1. Cs2SiSe3 [C2/m]: HSE06 computed smallest direct band-gap energy E_g,dir 3.26 eV, computed band-gap energy (incl. SOC) 3.16 eV